Relaxed structures from a DFT study of Mn substituting for Co at the coincidence interface of Si-terminated CoSi2(111) with Si-terminated 3C-SiC(111)

They can include metastable forms and reference structures, such as a clean host or a free molecule. Learned potentials proposed many of the starting structures, and made any amorphous part.

A slab (C52Co35MnSi124, net moment 4 μB), relaxed in r2SCAN with the first 53 atoms held:
212
Lattice="11.2757 0 0 -5.6379 9.765 0 0 0 33.52" pbc="T T F"
Si 0.004 0 13.895
Si 6.061 1.487 14.012
Si 0.769 2.977 14.017
Si 3.901 3.776 14.012
Si 6.963 4.503 14.012
Si -1.332 5.278 14.03
Si 1.738 5.97 14.03
Si -3.438 7.615 14.017
Si -0.395 8.283 14.03
Si 2.681 8.939 14.017
Si 2.999 0.852 14.07
Si 9.044 2.168 14.07
Si 4.882 6.745 14.07
C 9.593 0.386 14.632
C 1.181 1.268 14.632
C -0.994 3.494 14.591
C 2.13 4.197 14.561
C -3.062 5.826 14.561
C 3.115 7.154 14.591
C 6.151 8.112 14.632
C -2.11 8.883 14.591
C 0.944 9.508 14.561
C 4.352 2.074 14.696
C 7.309 2.729 14.696
C 5.264 4.963 14.696
C 0.004 6.51 14.671
Si 5.642 3.255 16.244
Si 0.004 0 16.348
Si -1.45 3.329 16.417
Si 2.08 3.745 16.365
Si -3.429 6.095 16.365
Si 3.485 6.842 16.417
Si -2.024 9.36 16.417
Si 1.361 9.69 16.365
Si 0.004 6.51 16.596
Co 0.56 2.131 16.913
Co 3.724 2.077 16.869
Co 7.621 2.183 16.869
Co 5.58 5.505 16.869
Co -4.067 8.218 16.913
Co 3.518 9.182 16.913
Co -1.726 5.23 17.536
Co 1.977 5.653 17.536
Co -0.24 8.648 17.536
Si 2.005 0.775 17.835
Si 9.608 1.346 17.835
Si 5.312 7.645 17.835
Si 5.624 1.184 17.851
Si 0.259 4.25 17.872
Si 3.857 4.306 17.851
Si 7.444 4.276 17.851
Si -2.081 7.419 17.872
Si 1.834 7.861 17.872
Mn 4.34 2.021 4.713
Si 0.005 0.003 6.517
Si 3.067 0.779 6.474
Si 6.039 1.513 6.481
Si 9.108 2.254 6.514
Si 0.893 3.008 6.494
Si 3.916 3.725 6.486
Si 6.931 4.496 6.501
Si -1.297 5.258 6.499
Si 1.744 6.002 6.504
Si 4.777 6.758 6.517
Si -3.461 7.512 6.504
Si -0.432 8.272 6.499
Si 2.592 9.016 6.507
C 9.54 0.497 7.089
C 1.311 1.252 7.081
C 7.374 2.746 7.092
C -0.854 3.505 7.077
C 2.184 4.259 7.102
C 5.202 5.008 7.097
C -3.033 5.752 7.088
C 0.006 6.512 7.079
C 3.039 7.262 7.088
C 6.081 8.012 7.092
C -2.164 8.77 7.082
C 0.863 9.521 7.096
C 4.339 2.005 7.22
Si 9.538 0.495 8.995
Si 1.307 1.26 8.99
Si 7.373 2.746 9.002
Si -0.862 3.507 8.987
Si 2.175 4.262 9.005
Si 5.21 5.008 9.005
Si -3.026 5.754 8.998
Si 0.004 6.511 8.989
Si 3.038 7.259 8.993
Si 6.085 8.012 8.996
Si -2.161 8.769 8.988
Si 0.859 9.514 9.002
Si 4.335 2.006 9.052
C 4.766 0.245 9.641
C 7.802 0.99 9.615
C -0.441 1.755 9.591
C 2.592 2.516 9.635
C 5.647 3.261 9.632
C 8.682 3.997 9.614
C 0.434 4.761 9.604
C 3.478 5.516 9.623
C 6.521 6.259 9.613
C -1.727 7.013 9.602
C 1.303 7.758 9.606
C 4.345 8.502 9.595
C -3.89 9.274 9.595
Si 4.756 0.25 11.532
Si 7.8 0.972 11.514
Si -0.453 1.754 11.485
Si 2.579 2.528 11.522
Si 5.646 3.259 11.514
Si 8.683 3.988 11.52
Si 0.425 4.761 11.505
Si 3.487 5.522 11.525
Si 6.54 6.267 11.513
Si -1.722 7.019 11.503
Si 1.307 7.75 11.506
Si 4.351 8.493 11.487
Si -3.886 9.286 11.487
C 0.004 0.001 12.04
C 3.018 0.794 12.15
C 6.059 1.499 12.126
C 9.085 2.214 12.143
C 0.826 3.009 12.117
C 3.913 3.773 12.126
C 6.957 4.497 12.126
C -1.303 5.266 12.128
C 1.734 6.001 12.13
C 4.822 6.758 12.145
C -3.442 7.547 12.112
C -0.42 8.26 12.134
C 2.624 8.976 12.113
Si 0.162 2.136 19.315
Si 3.754 2.136 19.293
Si 7.546 2.178 19.301
Si 5.611 5.444 19.302
Si -3.862 8.554 19.315
Si 3.703 8.828 19.314
Si 1.869 5.359 19.684
Si -1.935 5.457 19.687
Si 0.046 8.7 19.686
Co 1.944 0.959 20.086
Co 5.675 1.133 20.127
Co 9.473 1.197 20.081
Co 3.78 4.275 20.124
Co 7.44 4.34 20.139
Co 1.931 7.577 20.145
Co 5.499 7.603 20.081
Co -0.038 4.288 20.16
Co -1.904 7.652 20.17
Si 7.588 0.06 20.935
Si 7.421 6.536 20.939
Si -5.637 9.763 20.915
Si 3.806 0.04 21.017
Si 1.9 3.155 20.951
Si 5.63 3.248 20.997
Si 9.33 3.275 20.997
Si 3.767 6.444 20.99
Si -0.006 6.504 21.006
Si 1.885 1.05 22.43
Si 9.418 1.097 22.437
Si 5.609 7.599 22.437
Si 5.656 1.093 22.464
Si 0.002 4.318 22.497
Si 3.762 4.323 22.459
Si 7.487 4.332 22.491
Si -1.885 7.617 22.505
Si 1.891 7.59 22.477
Co 7.535 0.001 23.213
Co 1.892 3.219 23.243
Co 0.003 6.506 23.249
Co 3.755 6.485 23.249
Co 7.498 6.522 23.213
Co -5.635 9.762 23.216
Co 3.778 0.032 23.298
Co 5.614 3.239 23.296
Co 9.382 3.256 23.252
Si -0.018 2.165 24.028
Si 7.529 2.163 24.04
Si -1.887 5.433 24.037
Si 1.867 5.413 24.043
Si 5.643 5.433 24.04
Si -3.759 8.674 24.03
Si 0.02 8.665 24.048
Si 3.765 8.667 24.007
Si 3.754 2.17 24.056
Si 1.898 3.234 25.54
Si 9.395 3.236 25.547
Si 0.015 6.507 25.543
Si 3.756 6.522 25.536
Si 7.502 6.513 25.53
Si 1.902 9.748 25.521
Si 5.62 9.748 25.519
Si 3.766 0.013 25.574
Si 5.612 3.235 25.58
Co 0.032 2.186 26.325
Co 7.486 2.183 26.335
Co -1.886 5.422 26.32
Co 1.875 5.366 26.343
Co 5.647 5.382 26.336
Co -3.725 8.685 26.327
Co -0.024 8.684 26.348
Co 3.762 8.674 26.284
Si 1.746 0.998 26.982
Si 5.785 0.991 27.007
Si 9.4 1.087 26.965
Si -0.053 4.359 26.979
Si 7.564 4.359 26.977
Si 3.762 4.494 27.003
Si -1.876 7.538 26.982
Si 1.878 7.575 26.978
Si 5.648 7.584 26.967

A slab (C52Co35MnSi124, net moment 16.3 μB), relaxed in r2SCAN with the first 53 atoms held:
212
Lattice="11.2757 0 0 -5.6379 9.765 0 0 0 33.52" pbc="T T F"
Si 0.004 0 13.895
Si 6.061 1.487 14.012
Si 0.769 2.977 14.017
Si 3.901 3.776 14.012
Si 6.963 4.503 14.012
Si -1.332 5.278 14.03
Si 1.738 5.97 14.03
Si -3.438 7.615 14.017
Si -0.395 8.283 14.03
Si 2.681 8.939 14.017
Si 2.999 0.852 14.07
Si 9.044 2.168 14.07
Si 4.882 6.745 14.07
C 9.593 0.386 14.632
C 1.181 1.268 14.632
C -0.994 3.494 14.591
C 2.13 4.197 14.561
C -3.062 5.826 14.561
C 3.115 7.154 14.591
C 6.151 8.112 14.632
C -2.11 8.883 14.591
C 0.944 9.508 14.561
C 4.352 2.074 14.696
C 7.309 2.729 14.696
C 5.264 4.963 14.696
C 0.004 6.51 14.671
Si 5.642 3.255 16.244
Si 0.004 0 16.348
Si -1.45 3.329 16.417
Si 2.08 3.745 16.365
Si -3.429 6.095 16.365
Si 3.485 6.842 16.417
Si -2.024 9.36 16.417
Si 1.361 9.69 16.365
Si 0.004 6.51 16.596
Co 0.56 2.131 16.913
Co 3.724 2.077 16.869
Co 7.621 2.183 16.869
Co 5.58 5.505 16.869
Co -4.067 8.218 16.913
Co 3.518 9.182 16.913
Co -1.726 5.23 17.536
Co 1.977 5.653 17.536
Co -0.24 8.648 17.536
Si 2.005 0.775 17.835
Si 9.608 1.346 17.835
Si 5.312 7.645 17.835
Si 5.624 1.184 17.851
Si 0.259 4.25 17.872
Si 3.857 4.306 17.851
Si 7.444 4.276 17.851
Si -2.081 7.419 17.872
Si 1.834 7.861 17.872
Si 0.004 0 6.501
Si 3.041 0.754 6.501
Si 6.074 1.503 6.508
Si 9.109 2.253 6.501
Si 0.873 3.01 6.5
Si 3.909 3.757 6.509
Si 6.944 4.505 6.509
Si -1.298 5.259 6.495
Si 1.739 6.008 6.495
Si 4.776 6.759 6.501
Si -3.462 7.508 6.5
Si -0.428 8.263 6.495
Si 2.601 9.013 6.5
C 9.542 0.498 7.092
C 1.304 1.256 7.092
C 4.339 2.004 7.105
C 7.377 2.752 7.105
C -0.864 3.507 7.09
C 2.173 4.26 7.101
C 5.21 5.009 7.105
C -3.029 5.756 7.101
C 0.004 6.51 7.089
C 3.039 7.259 7.09
C 6.079 8.011 7.092
C -2.162 8.764 7.09
C 0.868 9.514 7.101
Si 9.54 0.494 8.995
Si 1.302 1.26 8.995
Si 4.336 2.006 9.008
Si 7.377 2.749 9.008
Si -0.865 3.507 8.993
Si 2.172 4.265 9.006
Si 5.213 5.011 9.008
Si -3.024 5.756 9.006
Si 0.004 6.51 8.994
Si 3.039 7.259 8.993
Si 6.084 8.011 8.995
Si -2.162 8.764 8.993
Si 0.865 9.51 9.006
C 4.766 0.251 9.622
C 7.804 0.991 9.616
C -0.442 1.755 9.595
C 2.599 2.515 9.616
C 5.642 3.255 9.615
C 8.681 3.999 9.621
C 0.433 4.761 9.608
C 3.478 5.516 9.622
C 6.522 6.26 9.616
C -1.726 7.013 9.608
C 1.304 7.757 9.608
C 4.345 8.502 9.595
C -3.891 9.274 9.595
Si 4.756 0.255 11.525
Si 7.802 0.972 11.515
Si -0.453 1.754 11.487
Si 2.584 2.526 11.515
Si 5.642 3.255 11.508
Si 8.683 3.988 11.525
Si 0.426 4.761 11.507
Si 3.487 5.523 11.525
Si 6.54 6.268 11.515
Si -1.722 7.02 11.507
Si 1.308 7.75 11.507
Si 4.352 8.493 11.487
Si -3.887 9.284 11.487
C 0.004 0 12.039
C 3.019 0.794 12.144
C 6.059 1.5 12.122
C 9.085 2.214 12.144
C 0.829 3.008 12.112
C 3.913 3.772 12.122
C 6.954 4.494 12.122
C -1.302 5.266 12.13
C 1.734 6.001 12.13
C 4.822 6.758 12.144
C -3.442 7.547 12.112
C -0.421 8.263 12.13
C 2.625 8.976 12.112
Si 0.168 2.139 19.313
Si 3.756 2.14 19.301
Si 7.553 2.184 19.311
Si 5.616 5.45 19.302
Si -3.863 8.557 19.309
Si 3.709 8.835 19.314
Si 1.871 5.367 19.684
Si -1.926 5.471 19.684
Si 0.064 8.712 19.684
Co 1.947 0.96 20.083
Co 5.677 1.141 20.138
Co 9.485 1.201 20.091
Co -0.041 4.298 20.147
Co 3.783 4.284 20.124
Co 7.457 4.357 20.131
Co 1.94 7.582 20.149
Co 5.503 7.608 20.081
Co -1.89 7.662 20.144
Si 0.009 0 20.94
Si 7.598 0.068 20.936
Si 1.9 3.159 20.938
Si 7.43 6.551 20.943
Si 3.809 0.044 21.019
Si 5.64 3.262 20.973
Si 9.337 3.281 21.001
Si 0.002 6.515 21.003
Si 3.773 6.451 20.999
Si 1.894 1.054 22.433
Si 5.613 7.608 22.426
Si 5.645 1.097 22.492
Si 9.441 1.104 22.452
Si 0.002 4.331 22.484
Si 3.766 4.33 22.475
Si 7.509 4.357 22.482
Si -1.881 7.611 22.474
Si 1.9 7.601 22.484
Co 7.549 0.011 23.204
Co 1.88 3.23 23.214
Co -3.77 6.546 23.221
Co 0.002 6.518 23.25
Co -1.881 3.274 23.258
Co 5.642 3.265 23.255
Co 3.765 6.501 23.259
Co -5.611 9.754 23.252
Co -1.875 9.76 23.29
Si -0.001 2.172 24.041
Si 3.762 2.172 24.046
Si 7.529 2.175 24.032
Si 1.877 5.411 24.031
Si 5.642 5.436 24.048
Si 3.769 8.679 24.041
Si -1.88 5.446 24.052
Si -3.747 8.685 24.114
Si 0.03 8.687 24.052
Si 7.535 0.017 25.515
Si 1.885 3.257 25.527
Si 0.019 6.513 25.538
Si 3.755 6.512 25.543
Si 7.519 6.504 25.504
Si -1.867 3.275 25.553
Si 5.643 3.27 25.56
Si -5.624 9.763 25.552
Si -1.87 9.757 25.58
Co 0 2.165 26.33
Co 3.777 2.172 26.331
Co 7.524 2.179 26.314
Co 1.886 5.416 26.31
Co 5.67 5.44 26.35
Co 0.043 8.71 26.345
Co 3.756 8.71 26.336
Co -1.9 5.454 26.356
Mn -3.755 8.623 26.783
Si 5.677 1.111 26.977
Si 9.374 1.116 26.974
Si 0 4.349 26.982
Si 3.768 4.349 26.979
Si 7.528 4.302 26.986
Si 1.897 7.584 26.978
Si 1.892 1.265 27.103
Si -1.625 7.52 27.148
Si 5.408 7.5 27.145

A slab (C52Co35MnSi124, net moment 16.3 μB), relaxed in r2SCAN with the first 53 atoms held:
212
Lattice="11.2757 0 0 -5.6379 9.765 0 0 0 33.52" pbc="T T F"
Si 0.004 0 13.895
Si 6.061 1.487 14.012
Si 0.769 2.977 14.017
Si 3.901 3.776 14.012
Si 6.963 4.503 14.012
Si -1.332 5.278 14.03
Si 1.738 5.97 14.03
Si -3.438 7.615 14.017
Si -0.395 8.283 14.03
Si 2.681 8.939 14.017
Si 2.999 0.852 14.07
Si 9.044 2.168 14.07
Si 4.882 6.745 14.07
C 9.593 0.386 14.632
C 1.181 1.268 14.632
C -0.994 3.494 14.591
C 2.13 4.197 14.561
C -3.062 5.826 14.561
C 3.115 7.154 14.591
C 6.151 8.112 14.632
C -2.11 8.883 14.591
C 0.944 9.508 14.561
C 4.352 2.074 14.696
C 7.309 2.729 14.696
C 5.264 4.963 14.696
C 0.004 6.51 14.671
Si 5.642 3.255 16.244
Si 0.004 0 16.348
Si -1.45 3.329 16.417
Si 2.08 3.745 16.365
Si -3.429 6.095 16.365
Si 3.485 6.842 16.417
Si -2.024 9.36 16.417
Si 1.361 9.69 16.365
Si 0.004 6.51 16.596
Co 0.56 2.131 16.913
Co 3.724 2.077 16.869
Co 7.621 2.183 16.869
Co 5.58 5.505 16.869
Co -4.067 8.218 16.913
Co 3.518 9.182 16.913
Co -1.726 5.23 17.536
Co 1.977 5.653 17.536
Co -0.24 8.648 17.536
Si 2.005 0.775 17.835
Si 9.608 1.346 17.835
Si 5.312 7.645 17.835
Si 5.624 1.184 17.851
Si 0.259 4.25 17.872
Si 3.857 4.306 17.851
Si 7.444 4.276 17.851
Si -2.081 7.419 17.872
Si 1.834 7.861 17.872
Si 0.004 0 6.501
Si 3.041 0.754 6.501
Si 6.074 1.503 6.508
Si 9.109 2.253 6.501
Si 0.873 3.009 6.5
Si 3.908 3.757 6.509
Si 6.944 4.505 6.509
Si -1.298 5.259 6.495
Si 1.739 6.008 6.496
Si 4.776 6.759 6.501
Si -3.462 7.508 6.5
Si -0.428 8.263 6.495
Si 2.601 9.013 6.5
C 9.542 0.498 7.092
C 1.304 1.256 7.092
C 4.339 2.004 7.105
C 7.377 2.752 7.105
C -0.865 3.507 7.09
C 2.173 4.26 7.101
C 5.21 5.009 7.105
C -3.029 5.756 7.101
C 0.004 6.51 7.089
C 3.039 7.259 7.09
C 6.079 8.011 7.092
C -2.162 8.764 7.09
C 0.868 9.514 7.101
Si 9.54 0.494 8.995
Si 1.302 1.26 8.995
Si 4.336 2.006 9.008
Si 7.377 2.749 9.008
Si -0.865 3.507 8.993
Si 2.172 4.265 9.006
Si 5.213 5.011 9.008
Si -3.024 5.755 9.006
Si 0.004 6.51 8.994
Si 3.039 7.259 8.993
Si 6.084 8.011 8.995
Si -2.162 8.764 8.993
Si 0.865 9.51 9.006
C 4.766 0.251 9.622
C 7.804 0.991 9.616
C -0.442 1.755 9.595
C 2.599 2.515 9.616
C 5.642 3.255 9.615
C 8.682 3.999 9.621
C 0.433 4.761 9.608
C 3.478 5.516 9.622
C 6.522 6.26 9.616
C -1.726 7.013 9.608
C 1.304 7.757 9.608
C 4.345 8.502 9.595
C -3.891 9.273 9.595
Si 4.756 0.255 11.525
Si 7.802 0.972 11.515
Si -0.453 1.754 11.487
Si 2.584 2.526 11.515
Si 5.642 3.255 11.508
Si 8.683 3.988 11.525
Si 0.425 4.761 11.507
Si 3.487 5.523 11.525
Si 6.54 6.268 11.515
Si -1.722 7.02 11.507
Si 1.308 7.75 11.507
Si 4.352 8.493 11.487
Si -3.887 9.284 11.487
C 0.004 0 12.039
C 3.019 0.794 12.144
C 6.059 1.499 12.122
C 9.085 2.214 12.144
C 0.83 3.007 12.112
C 3.913 3.772 12.122
C 6.954 4.494 12.122
C -1.302 5.266 12.13
C 1.734 6.001 12.13
C 4.822 6.758 12.144
C -3.442 7.547 12.112
C -0.421 8.263 12.13
C 2.625 8.976 12.112
Si 0.163 2.137 19.313
Si 3.752 2.138 19.294
Si 7.546 2.18 19.302
Si 5.61 5.446 19.302
Si -3.866 8.555 19.313
Si 3.702 8.832 19.315
Si 1.862 5.364 19.686
Si -1.94 5.463 19.686
Si 0.047 8.703 19.687
Co 1.942 0.958 20.081
Co 5.675 1.137 20.125
Co 9.474 1.201 20.085
Co 3.776 4.282 20.119
Co 7.439 4.343 20.137
Co 5.495 7.606 20.083
Co -0.047 4.293 20.153
Co 1.932 7.583 20.151
Co -1.904 7.656 20.166
Si 0.001 0 20.921
Si 7.586 0.065 20.939
Si 1.897 3.157 20.945
Si 7.418 6.54 20.937
Si 3.806 0.046 21.02
Si 5.625 3.252 20.998
Si 9.326 3.279 21.001
Si 3.765 6.445 20.997
Si -0.007 6.508 21.008
Si 1.888 1.054 22.43
Si 9.416 1.103 22.443
Si 5.609 7.601 22.442
Si 5.647 1.101 22.47
Si -0.003 4.322 22.49
Si 3.758 4.321 22.462
Si 7.487 4.335 22.489
Si -1.884 7.62 22.503
Si 1.89 7.594 22.486
Co 0.004 0.001 23.222
Co 7.53 0.008 23.217
Co 1.883 3.224 23.223
Co 7.501 6.525 23.208
Co 3.774 0.03 23.29
Co 5.613 3.247 23.29
Co 9.381 3.26 23.259
Co 0.004 6.507 23.254
Co 3.754 6.485 23.258
Si -0.011 2.166 24.04
Si -1.888 5.437 24.045
Si -3.755 8.684 24.039
Si 3.76 8.672 24.012
Si 3.747 2.174 24.128
Si 7.516 2.168 24.05
Si 1.873 5.408 24.056
Si 5.64 5.431 24.051
Si 0.014 8.677 24.058
Si 1.857 3.251 25.508
Si -3.754 6.51 25.52
Si 0.009 6.503 25.548
Si 3.756 6.512 25.544
Si 1.883 9.764 25.531
Si 5.63 9.759 25.526
Si 3.76 0.01 25.578
Si 5.624 3.255 25.584
Si 9.396 3.253 25.553
Co 0.011 2.179 26.342
Co 7.511 2.179 26.338
Co -1.885 5.429 26.333
Co 5.667 5.429 26.342
Co -3.75 8.659 26.329
Co -0.001 8.672 26.349
Co 3.755 8.681 26.289
Co 1.878 5.384 26.362
Mn 3.698 2.206 26.799
Si 9.398 1.081 26.968
Si -0.049 4.359 26.994
Si 7.55 4.354 26.987
Si -1.874 7.563 26.986
Si 1.886 7.581 26.98
Si 5.63 7.602 26.964
Si 1.672 0.93 27.142
Si 5.786 0.994 27.108
Si 3.8 4.6 27.163

A slab (C52Co35MnSi124, net moment 13.8 μB), relaxed in r2SCAN with the first 53 atoms held:
212
Lattice="11.2757 0 0 -5.6379 9.765 0 0 0 33.52" pbc="T T F"
Si 0.004 0 13.895
Si 6.061 1.487 14.012
Si 0.769 2.977 14.017
Si 3.901 3.776 14.012
Si 6.963 4.503 14.012
Si -1.332 5.278 14.03
Si 1.738 5.97 14.03
Si -3.438 7.615 14.017
Si -0.395 8.283 14.03
Si 2.681 8.939 14.017
Si 2.999 0.852 14.07
Si 9.044 2.168 14.07
Si 4.882 6.745 14.07
C 9.593 0.386 14.632
C 1.181 1.268 14.632
C -0.994 3.494 14.591
C 2.13 4.197 14.561
C -3.062 5.826 14.561
C 3.115 7.154 14.591
C 6.151 8.112 14.632
C -2.11 8.883 14.591
C 0.944 9.508 14.561
C 4.352 2.074 14.696
C 7.309 2.729 14.696
C 5.264 4.963 14.696
C 0.004 6.51 14.671
Si 5.642 3.255 16.244
Si 0.004 0 16.348
Si -1.45 3.329 16.417
Si 2.08 3.745 16.365
Si -3.429 6.095 16.365
Si 3.485 6.842 16.417
Si -2.024 9.36 16.417
Si 1.361 9.69 16.365
Si 0.004 6.51 16.596
Co 0.56 2.131 16.913
Co 3.724 2.077 16.869
Co 7.621 2.183 16.869
Co 5.58 5.505 16.869
Co -4.067 8.218 16.913
Co 3.518 9.182 16.913
Co -1.726 5.23 17.536
Co 1.977 5.653 17.536
Co -0.24 8.648 17.536
Si 2.005 0.775 17.835
Si 9.608 1.346 17.835
Si 5.312 7.645 17.835
Si 5.624 1.184 17.851
Si 0.259 4.25 17.872
Si 3.857 4.306 17.851
Si 7.444 4.276 17.851
Si -2.081 7.419 17.872
Si 1.834 7.861 17.872
Mn 4.344 2.01 4.7
Si 0.007 0.005 6.511
Si 3.071 0.782 6.469
Si 6.034 1.514 6.476
Si 9.103 2.256 6.511
Si 0.879 3.008 6.499
Si 3.917 3.718 6.475
Si 6.938 4.501 6.508
Si -1.298 5.259 6.503
Si 1.738 6.002 6.506
Si 4.778 6.754 6.51
Si -3.457 7.511 6.509
Si -0.43 8.269 6.495
Si 2.595 9.013 6.51
C 9.541 0.499 7.088
C 1.312 1.254 7.08
C 7.37 2.747 7.093
C -0.863 3.507 7.084
C 2.181 4.257 7.091
C 5.204 5.003 7.094
C -3.031 5.755 7.095
C 0.003 6.512 7.084
C 3.039 7.259 7.086
C 6.08 8.012 7.089
C -2.163 8.772 7.079
C 0.865 9.521 7.09
C 4.338 2.005 7.223
Si 9.539 0.496 8.995
Si 1.308 1.261 8.988
Si 4.335 2.006 9.05
Si 7.371 2.747 9.001
Si -0.865 3.507 8.992
Si 2.176 4.261 8.999
Si 5.21 5.005 9.002
Si -3.025 5.755 9.004
Si 0.003 6.511 8.993
Si 3.038 7.258 8.994
Si 6.085 8.011 8.995
Si -2.161 8.771 8.986
Si 0.86 9.515 8.999
C 4.767 0.244 9.64
C 7.803 0.991 9.613
C -0.44 1.755 9.591
C 2.592 2.517 9.634
C 5.647 3.261 9.632
C 8.68 3.997 9.616
C 0.435 4.761 9.604
C 3.478 5.515 9.618
C 6.52 6.259 9.612
C -1.727 7.015 9.603
C 1.303 7.759 9.604
C 4.344 8.502 9.593
C -3.891 9.274 9.592
Si 4.757 0.25 11.531
Si 7.8 0.972 11.513
Si -0.453 1.754 11.485
Si 2.579 2.528 11.521
Si 5.646 3.259 11.514
Si 8.682 3.988 11.522
Si 0.425 4.761 11.505
Si 3.487 5.521 11.523
Si 6.54 6.267 11.513
Si -1.722 7.02 11.505
Si 1.308 7.75 11.505
Si 4.351 8.493 11.486
Si -3.886 9.286 11.485
C 0.004 0 12.039
C 3.018 0.794 12.148
C 6.059 1.499 12.126
C 9.085 2.214 12.143
C 0.826 3.009 12.117
C 3.913 3.773 12.126
C 6.956 4.497 12.127
C -1.302 5.266 12.128
C 1.734 6.001 12.129
C 4.822 6.758 12.144
C -3.443 7.547 12.111
C -0.42 8.26 12.134
C 2.624 8.977 12.112
Si 0.163 2.136 19.315
Si 3.754 2.136 19.293
Si 7.546 2.178 19.301
Si 5.611 5.443 19.302
Si -3.862 8.554 19.315
Si 3.703 8.828 19.314
Si 1.869 5.359 19.684
Si -1.935 5.457 19.687
Si 0.047 8.7 19.686
Co 1.945 0.958 20.086
Co 5.676 1.133 20.126
Co 9.474 1.197 20.081
Co 3.78 4.275 20.124
Co 7.441 4.34 20.138
Co 1.931 7.577 20.145
Co 5.499 7.603 20.081
Co -0.037 4.288 20.16
Co -1.903 7.652 20.17
Si 7.588 0.06 20.935
Si 7.421 6.536 20.939
Si -5.637 9.763 20.916
Si 3.806 0.04 21.017
Si 1.9 3.155 20.951
Si 5.631 3.248 20.997
Si 9.33 3.275 20.997
Si 3.767 6.444 20.99
Si -0.006 6.504 21.006
Si 1.886 1.05 22.43
Si 9.418 1.097 22.436
Si 5.609 7.599 22.437
Si 5.657 1.093 22.464
Si 0.002 4.318 22.497
Si 3.762 4.323 22.459
Si 7.487 4.331 22.491
Si -1.885 7.617 22.505
Si 1.892 7.59 22.477
Co 7.536 0.001 23.213
Co 1.892 3.219 23.244
Co 0.003 6.506 23.249
Co 3.756 6.485 23.25
Co 7.498 6.522 23.213
Co -5.634 9.762 23.216
Co 3.778 0.031 23.298
Co 5.615 3.239 23.297
Co 9.382 3.255 23.252
Si -0.018 2.164 24.028
Si 7.529 2.163 24.041
Si -1.887 5.432 24.036
Si 1.867 5.413 24.043
Si 5.643 5.433 24.041
Si -3.758 8.674 24.03
Si 0.021 8.665 24.047
Si 3.765 8.667 24.008
Si 3.754 2.17 24.059
Si 1.898 3.233 25.541
Si 9.395 3.235 25.547
Si 0.016 6.507 25.543
Si 3.756 6.522 25.536
Si 7.502 6.513 25.53
Si 1.903 9.747 25.521
Si 5.62 9.747 25.52
Si 3.766 0.012 25.573
Si 5.614 3.235 25.58
Co 0.033 2.186 26.326
Co 7.486 2.183 26.336
Co -1.886 5.422 26.319
Co 1.875 5.366 26.344
Co 5.647 5.381 26.337
Co -3.725 8.685 26.327
Co -0.024 8.684 26.347
Co 3.762 8.674 26.286
Si 1.746 0.998 26.982
Si 5.784 0.991 27.006
Si 9.401 1.087 26.966
Si -0.053 4.359 26.978
Si 7.564 4.359 26.977
Si 3.762 4.495 27.003
Si -1.876 7.537 26.981
Si 1.878 7.574 26.979
Si 5.649 7.584 26.968
